Computed values

* amorphous Si3N4 with 4.3 NH2 and 4.3 NH per nm², reaction AlH3(NMe3) → AlH3* + NMe3 (AlH3(NMe3) = trihydrido(trimethylamine)aluminium), 1.16 nm² cell, gas at 10 Pa: transition-state theory on rev-vdW-DF2//r²SCAN+rVV10 (remark: not checked against measurements; its edge-sharing tetrahedra may be unusually reactive; one patch of a glass that a learned potential made; the slab has a lower form) E_a,des of the gaseous product at 250 °C (Arrhenius) 0.39 eV, lg(k_des/s⁻¹) for gaseous product desorption, T = 250 °C 12.0
* methylated amorphous SiO2 with 2.8 Si-CH3/nm² and 1.4 OH/nm² (model of SiOCH), reaction O-H* + Ta(NtBu)(NMe2)3 → O-Ta(NtBu)(NMe2)2* + HNMe2 (Ta(NtBu)(NMe2)3 = (tert-butylimido)tris(dimethylamido)tantalum), 1.45 nm² slab cell, gas phase at 10 Pa: transition-state theory on ωB97M-V//r²SCAN+rVV10 (remark: not checked against measurements; an upper limit; one patch of a glass that a learned potential made; the slab may have a lower form) E_a,des of the gaseous product at 250 °C (Arrhenius) 0.56 eV, lg(k_des/s⁻¹) for gaseous product desorption, T = 250 °C 12.8
* amorphous TiO2 with 4.1 OH per 100 Å² of surface, reaction O-H* + MoO2Br2 → O-MoO2Br* + HBr, 1.46 nm² slab cell, gas phase at 10 Pa: transition-state theory on HSE06-D3(BJ)//r²SCAN+rVV10 (remark: not checked against measurements; one patch of a glass that a learned potential made) E_a,des of the gaseous product at 250 °C (Arrhenius) 0.42 eV, lg(k_des/s⁻¹) for gaseous product desorption, T = 250 °C 11.1
* amorphous HfO2 with 6.7 OH per 100 Å² of surface, reaction OH* + MeSH → SMe* + H2O (MeSH = methanethiol), 1.19 nm² slab cell, gas phase at 10 Pa: transition-state theory on ωB97M-V//r²SCAN+rVV10 (remark: not checked against measurements; one patch of a glass that a learned potential made; the product isn't quite the equation's; with estimated vibrations) E_a,des of the gaseous product at 250 °C (Arrhenius) 0.45 eV, lg(k_des/s⁻¹) for gaseous product desorption, T = 250 °C 12.6
* amorphous WO3 with 4.1 × 10¹⁴ OH/cm² (model of W native oxide), reaction O-H* + Hf(MeCp)2Me(OMe) → O-Hf(MeCp)2Me* + MeOH (Hf(MeCp)2Me(OMe) = methoxo(methyl)bis(methylcyclopentadienyl)hafnium), 1.46 nm² slab cell, gas phase at 10 Pa: transition-state theory on ωB97M-V//r²SCAN+rVV10 (remark: not checked against measurements; an upper limit; one patch of a glass that a learned potential made) E_a,des of the gaseous product at 250 °C (Arrhenius) 0.50 eV, lg(k_des/s⁻¹) for gaseous product desorption, T = 250 °C 12.5
* amorphous Al2O3 with 7.2 OH per 100 Å² of surface, reaction O-H* + MoO2Br2 → O-MoO2Br* + HBr, 1.11 nm² slab cell, gas phase at 10 Pa: transition-state theory on optB88-vdW//r²SCAN+rVV10 (remark: not checked against measurements; one patch of a glass that a learned potential made; other bonds change too; the slab has a lower form) E_a,des of the gaseous product at 250 °C (Arrhenius) 0.45 eV, lg(k_des/s⁻¹) for gaseous product desorption, T = 250 °C 10.6
* Si(100)-(2×1) with Cl-Si-Si-Cl surface dimers (one Cl per dimer atom), reaction Mo(CO)6 → Mo(CO)5* + CO, 1.18 nm² slab cell, gas phase at 10 Pa: transition-state theory on HSE06-D3(BJ)//r²SCAN+rVV10 (remark: not checked against measurements) E_a,des of the gaseous product at 250 °C (Arrhenius) 0.07 eV, lg(k_des/s⁻¹) for gaseous product desorption, T = 250 °C 12.8